First-principles data

r²SCAN run on Zr2RhB6 (Pbam) finished: zirconium 4d density of states at the Fermi energy per eV per zirconium atom = 0.28, rhodium 4d density of states at the Fermi energy per eV per rhodium atom = 0.55, boron 2p density of states at the Fermi energy per eV per boron atom = 0.11
r²SCAN run on Pd5AuAs (P4/mmm) (remark: metallic, and in good metals electrons carry most of the heat) finished: electron thermal conductivity ke at 300 K (WF law) = 86 W/mK, B/G ratio = 3.42, P-wave velocity VP = 4.36 km/s, transverse acoustic velocity = 2.00 km/s, average elastic wave velocity vm = 2.26 km/s, ΘD = 266 K, amorphous limit of the lattice thermal conductivity = 0.73 W/mK